Calculated properties

[PBEsol ΔSCF on HSE06 geometries] fully strained Si0.5Ge0.5 epilayer on (001)-oriented silicon, Ge atom (bonded to 1 Si at 2.42 Å and 2 Ge at 2.48 to 2.53 Å; 2.0 Å from the defect's centre; 1.8 Å into the Si0.5Ge0.5 from the interface) at a Si vacancy (charge -2; 0.7 Å into the Si0.5Ge0.5 from the interface) in a stack (remark: atoms' shifts narrowly missed their lab check; one small model of the interface; not converged with the cell's size): core-level Ge 2p binding-energy shift (relative to the mean line inside the Si0.5Ge0.5 without the defect) = -0.87 eV, initial-state part of the Ge 2p shift (relative to the mean line inside the Si0.5Ge0.5 without the defect) = -0.77 eV
[r2SCAN ΔSCF] alpha-quartz GeO2 (P3121), vacancy of Ge next to a vacancy of O, charge -2, atom: Ge with 5 O at 1.81 to 1.93 Å, 2.2 Å from the defect (remark: such values missed their lab check; an unsure alignment): core-level Ge 2p binding-energy shift (relative to the perfect crystal) = -1.07 eV, initial-state part of the Ge 2p shift (relative to the perfect crystal) = -0.91 eV
[r2SCAN ΔSCF on HSE06 geometries] HfO2 on Ge(001), Ge atom (bonded to 1 Cl at 2.22 Å and 3 Ge at 2.43 to 2.55 Å; bonded to the added Cl; 0.8 Å into the Ge from the interface) at a Ge dangling bond (backed by three Ge) with added Cl (charge 0; 0.2 Å into the amorphous HfO2 from the interface) in a stack (remark: atoms' shifts narrowly missed their lab check; one small model of the interface; includes a wider rearrangement of the stack): core-level Ge 2p binding-energy shift (relative to the same atom without the defect) = 0.56 eV